hexagonal FeInO₃
functional: r²SCAN+U
remark: without LO-TO splitting
maximum zone-center phonon frequency (no LO-TO splitting): 654 cm^-1

CaPd₂Si₂ [I4/mmm]
functional: r2SCAN
remark: without LO-TO splitting
maximum zone-center phonon frequency (no LO-TO splitting): 374 cm^-1

SrScIrO6 [P312]
functional: r2SCAN
remark: without LO-TO splitting
maximum zone-center phonon frequency (no LO-TO splitting): 735 cm^-1

Rb2Ge2S5 [C2/c]
functional: r²SCAN+rVV10
remark: without LO-TO splitting
maximum zone-center phonon frequency (no LO-TO splitting): 478 cm^-1

AgNi₂GaF₈ [Cmmm]
functional: r²SCAN+U
remark: without LO-TO splitting
maximum zone-center phonon frequency (no LO-TO splitting): 563 cm^-1

CaB4S7 [Pmn21]
functional: r2SCAN
remark: without LO-TO splitting
maximum zone-center phonon frequency (no LO-TO splitting): 780 cm^-1

CuGaZrSe₃ [Cmcm]
functional: r2SCAN
remark: has imaginary modes; without LO-TO splitting
maximum zone-center phonon frequency (no LO-TO splitting): 232 cm^-1

CsGaHP₃O₁₀ [C2]
functional: r2SCAN
remark: has imaginary modes; without LO-TO splitting
maximum zone-center phonon frequency (no LO-TO splitting): 1346 cm^-1

LiYSiO4 [Pnma]
functional: r2SCAN
remark: has imaginary modes; without LO-TO splitting
maximum zone-center phonon frequency (no LO-TO splitting): 1040 cm^-1

Ca₂MgFeSi₄O₁₂ [C2]
functional: r²SCAN+U
remark: without LO-TO splitting
maximum zone-center phonon frequency (no LO-TO splitting): 1063 cm^-1

Cs₂SnI₄Br₂ [C2/m]
functional: r²SCAN+rVV10
remark: has imaginary modes; without LO-TO splitting
maximum zone-center phonon frequency (no LO-TO splitting): 197 cm^-1

Mg5In2 [Ibam]
functional: r2SCAN
remark: without LO-TO splitting
maximum zone-center phonon frequency (no LO-TO splitting): 280 cm^-1

KFeCl₃ [Pnma]
functional: r²SCAN+U
remark: without LO-TO splitting
maximum zone-center phonon frequency (no LO-TO splitting): 304 cm^-1

MgZnW₂N₄ [P3̄m1]
functional: r2SCAN
remark: without LO-TO splitting
maximum zone-center phonon frequency (no LO-TO splitting): 787 cm^-1

HfMn₂ [P6₃/mmc]
functional: r2SCAN
remark: without LO-TO splitting
maximum zone-center phonon frequency (no LO-TO splitting): 328 cm^-1

BiRhSbO₆ [P3̄1c]
functional: r2SCAN
remark: has imaginary modes; without LO-TO splitting
maximum zone-center phonon frequency (no LO-TO splitting): 638 cm^-1